DFT results

Os$_2$P$_2$NCl in Pc | GGA-PBE | mean atomic volume 14.2 A^3/atom
Zn$_7$S$_2$Se$_5$ in R3m, uniaxial strain ε = +1.5% along [0001] | Stillinger-Weber (force field) | mean atomic volume 22.0 A^3/atom